| formula | symmetry | lab value | theory | result |
|---|---|---|---|---|
| PuNiMgO6 | C2/c, No. 15 | - | r2SCAN+U | mean Bader basin volume (Mg) 4.9 Å³; mean Bader basin volume (Ni) 7.5 Å³; mean Bader basin volume (Pu) 12.8 Å³; mean Bader basin volume (O) 12.7 Å³ |
| Pt2Te | Cmcm, No. 63 | - | r2SCAN+rVV10 | unscreened plasma energy of free electrons 3.63 eV; least unscreened plasma energy over polarisations 2.86 eV; lowest plasmon 14.31 eV; plasmonic quality −ε1/ε2 at 633 nm 0.18; sunlight absorbed by an opaque piece 39 %; daylight through a 10 nm film 24 % |
| Sr2ZnTe2F2 | P-4m2 | - | r²SCAN | computed least direct gap slope with log volume -3.06 eV; hydrostatic bulk modulus 49.4 GPa |
| Sc4C2S | Cmcm | - | r²SCAN | field gradient Vzz (C) 0.38 ×10²¹ V/m²; field gradient's asymmetry (C) 0.31; field gradient Vzz (S) -2.98 ×10²¹ V/m²; field gradient's asymmetry (S) 0.67; quadrupole coupling size (S) 5.00 MHz; highest NQR line (S) 2.68 MHz |
| In3VTi4 | P4/mmm, No. 123 | - | r²SCAN | log moment slope with log volume 5.05; hydrostatic bulk modulus 108 GPa |
| RhLa5S4 | I4/mmm, No. 139 | - | r2SCAN+rVV10 | elastic constant (C11) 123 GPa; elastic constant (C12) 78.7 GPa; elastic constant (C13) 41.8 GPa; elastic constant (C33) 174 GPa; elastic constant (C44) 29.4 GPa; elastic constant (C66) 74.3 GPa |
| Zr4AlSe8 | F-43m, No. 216 | - | r²SCAN | formation energy -1.45 eV/atom |
| Au2Pd5Cr | I4/mmm, No. 139 | - | r²SCAN | log moment slope with log volume 0.44; hydrostatic bulk modulus 168 GPa |
| Ga3Sr | P6_3/mmc, No. 194 | - | r²SCAN | quadrupole coupling size (Ga) 2.48 MHz; highest NQR line (Ga) 1.25 MHz |
| Al3Zn4PdLa2 | P-4m2, No. 115 | - | r²SCAN | states at the Fermi level per eV per atom of its element (La 5d) 0.85; states at the Fermi level per eV per atom of its element (La 4f) 0.081; states at the Fermi level per eV per atom of its element (Pd 4d) 0.21; states at the Fermi level per eV per atom of its element (Zn 3d) 0.013; states at the Fermi level per eV per atom of its element (Al 3p) 0.37 |
| Ag2HgGeTeSe3 | Cm | - | r2SCAN+rVV10 | states at the Fermi level 0.005 per eV per atom |
| ZnCeCs2O4 | I-4, No. 82 | - | r²SCAN | energy above hull 76 meV/atom; cohesive energy 4.50 eV/atom; density 5.25 g/cm³ |
| MoGdRa2O6 | I4/mmm, No. 139 | - | r2SCAN+U | distance to the next valence band of its spin 1.47 eV |
| Sc2SbSe | Pmma, No. 51 | - | r²SCAN | elastic constant (C11) 146 GPa; elastic constant (C12) 55.7 GPa; elastic constant (C13) 53.0 GPa; elastic constant (C22) 117 GPa; elastic constant (C23) 44.1 GPa; elastic constant (C33) 119 GPa |
| Zn2FeMn | Cmmm, No. 65 | - | r²SCAN | interband ε2 (0.5 eV) 45; interband ε2 (0.75 eV) 31; interband ε2 (1 eV) 24; interband ε2 (1.25 eV) 21; interband ε2 (1.5 eV) 17; interband ε2 (2 eV) 14 |
| ferric phosphate | Cmcm, No. 63 | FePO4 (heterosite, Pnma): refractive index 1.89 (at 589 nm, middle principal value, natural mineral, may contain Mn); FePO4 (phase not stated): refractive index 1.77 (at 589 nm, greatest principal value) | r2SCAN+U shifted to the HSE06 gap | refractive index at 589 nm (along a) 1.89; refractive index at 589 nm (along b) 2.08; refractive index at 589 nm (along c) 1.95 |
| InCdTl2Cl5 | Immm, No. 71 | - | r2SCAN+rVV10 | electron density of states mass 0.98 m_e; effective density of conduction states at 300 K 2.4e+19 per cm³; distance to the next conduction band 0.65 eV; hole mass 0.87 m_e; hole density of states mass 2.3 m_e; effective density of valence states at 300 K 8.9e+19 per cm³ |
| C17H10BrNO3 | P-1, No. 2 | - | r2SCAN+rVV10 | electrons per atom (filled shells, N 2p) 3.5; band centre from the valence band top (filled shells, N 2p) -3.46 eV; electrons per atom (filled shells, Br 4p) 5.0; band centre from the valence band top (filled shells, Br 4p) -2.66 eV |
| Pt3Pd4Mn2 | C2/m, No. 12 | - | r²SCAN | states at the Fermi level 0.90 per eV per atom |
| MnNbP | P2_1/m, No. 11 | - | r²SCAN | plasma frequency 1.96 eV; rms Fermi velocity 2.10 ×10⁵ m/s; resistivity times mean free path 30.0 ×10⁻¹⁶ Ω m²; lowest plasma frequency 1.64 eV; highest plasma frequency 2.30 eV; resistivity times mean free path along best axis 22.8 ×10⁻¹⁶ Ω m² |
| TcCl4 | Pbca | - | r2SCAN+rVV10 | formation energy -1.04 eV/atom |
| Ga2InN3 | Cmc2_1, No. 36 | - | r2SCAN shifted to the HSE06 gap | refractive index at 589 nm (along a) 2.56; refractive index at 589 nm (along b) 2.56; refractive index at 589 nm (along c) 2.57 |
| Ba2Pt | P-3m1 | - | r2SCAN+rVV10 | width of hyperbolic range 0.00 eV; mean interband ε2 from 800 to 2500 nm 17 |
| TlAt5 | Cm, No. 8 | - | r2SCAN+rVV10 | nearest neighbours (At–At) 3.03 Å; nearest neighbours (Tl–At) 3.46 Å |